{"compound": "H4Mg2MoO10W", "space_group": "P1", "method": "DFT (PBEsol)", "energy of mixing from MgH2MoO5 and MgH2WO5 in the P-1 structure [meV/atom]": 0.111}